r²SCAN gives RuSiTa(010) (Pnma, orthorhombic) (7.7 Å film) a mean nearest-neighbor separation of 2.451 Å, an extent of the slab's atomic coordinates along the surface normal of 5.912 Å and a shortest interatomic contact of 2.343 Å.
PBEsol gives a (110) slab of C2Ce (about 10 Å thick, with Sr for the outermost Ce) a mean nearest-neighbor separation of 1.683 Å, an out-of-plane distance between the outermost atoms of 8.196 Å and a distance from a substituted site to the nearest host atom in the film of 2.499 Å.